[r²SCAN] Mg2CdSc6Hg3 in Cmmm, on the lattice of Mg2CdSc6Zn3: average nearest-neighbor distance = 2.973 Å, avg. NN distance at the Hg site (8 neighbors) = 2.974 Å
[r²SCAN] Cu2SnS3 in Imm2, +2% biaxial strain in the (001) plane, other dimensions held: average nearest-neighbor distance = 2.348 Å, min. S–1NN distance = 2.319 Å, longest S bond length in the first coordination shell = 2.539 Å
[r²SCAN] Al2Zn3S5Se in R3, -1.5% biaxial strain in the (0001) plane, other dimensions held: average nearest-neighbor distance = 2.289 Å, min. S–1NN distance = 2.256 Å, longest S bond length in the first coordination shell = 2.368 Å
[r²SCAN] Al2GaInP4 in P-42m, +2.4% uniaxial strain along [001], other dimensions held: average nearest-neighbor distance = 2.415 Å, min. In–1NN distance = 2.534 Å, longest In bond length in the first coordination shell = 2.534 Å
[r²SCAN] Al3GaAu4 in P4/mmm, on the lattice of Rh4GaAl3: average nearest-neighbor distance = 2.576 Å, avg. NN distance at the Au site (8 neighbors) = 2.584 Å
[HSE06] chalcopyrite copper aluminium diselenide in I-42d, +2.25% uniaxial strain along [110], other dimensions held: average nearest-neighbor distance = 2.424 Å, min. Se–1NN distance = 2.411 Å, longest Se bond length in the first coordination shell = 2.480 Å
[HSE06+D3] Ga2TeSe in R3m, +3% biaxial strain in the (0001) plane, other dimensions held: average nearest-neighbor distance = 2.530 Å, min. Se–1NN distance = 2.552 Å, longest Se bond length in the first coordination shell = 2.552 Å
[r²SCAN] strontium triarsenide in C2/m, on the lattice of BaAs3: average nearest-neighbor distance = 2.652 Å, avg. NN distance at the Sr site (10 neighbors) = 3.486 Å